ωB97X-D3(BJ) run on insertion channel of the gas-phase SiHCl + ScCl3 reaction leading to Sc(SiHCl2)Cl2 (remark: a species has a lower isomer; the bond is only partly broken in the product) finished: Hirshfeld charge on Sc in the product = 0.49 e, Hirshfeld charge on Si in the product = 0.20 e